| crystal | case | functional | remark | ionisation energy (from the bulk band edge, mean of both faces) [eV] |
|---|---|---|---|---|
| a free-standing (011) film of 4 cation layers cut from monoclinic (P21/c) Hf0.5Zr0.5O2 | Hf and Zr in alternate planes, bare | r²SCAN+rVV10 | the same calculation in HSE06 missed its lab check; the k-mesh can miss a band edge | 6.34 |